Calculated properties

DFT-HSE06 gives V_O–2H complex in low-density a-InGaZnO₄ (4.75 g/cm³) (remark: a learned potential made the glass; not checked against measurements) a std. dev. of the lowest single-hop energy barrier over sites, H migration among metal sites, charge state 0 of 0.31 eV.